compound & symmetry & theory & photon energy at which the direct absorption coefficient reaches 1 μm⁻¹ [eV] & theoretical onset–gap separation (E$_{onset}$ − E$_{gap}$) [eV] & photon energy at which the direct absorption coefficient reaches 10 μm⁻¹ [eV] & direct-transition absorption coefficient α(589 nm) [per μm] & ideal solar cell efficiency for a 0.5 μm thick absorber with direct absorption only [%] \\
\hline
BaFe2(PO4)2 & P1 & r2SCAN+U shifted to the HSE06 gap & 3.73 & 0.08 & 4.39 & 0.00 & 0.6 \\